{"compound": "cubic TiV2O4 (titanium vanadium oxide)", "space_group": "Fd-3m", "method": "r2SCAN+U", "Λ50 (r2SCAN+U phonon BTE, 300 K) [nm]": 89.9, "four-phonon contribution to the total scattering rate of heat-carrying phonons at 300 K (BTE, r2SCAN+U) [%]": 7.0}
{"compound": "popovite (Cu5O10As2)", "method": "r2SCAN+U", "Λ50 (r2SCAN+U phonon BTE, 300 K) [nm]": 23.5, "four-phonon contribution to the total scattering rate of heat-carrying phonons at 300 K (BTE, r2SCAN+U) [%]": 23.0}
{"compound": "tetragonal La438", "space_group": "I4/mmm", "method": "r2SCAN+U", "Λ50 (r2SCAN+U phonon BTE, 300 K) [nm]": 15.3, "four-phonon contribution to the total scattering rate of heat-carrying phonons at 300 K (BTE, r2SCAN+U) [%]": 8.7, "r2SCAN+U lattice thermal conductivity at 300 K for a grain size of 50 nm, normalized to the bulk value [%]": 68.3}
{"compound": "CaCo2F6", "space_group": "P-31m", "method": "r2SCAN+U", "Λ50 (r2SCAN+U phonon BTE, 300 K) [nm]": 17.9, "four-phonon contribution to the total scattering rate of heat-carrying phonons at 300 K (BTE, r2SCAN+U) [%]": 9.1}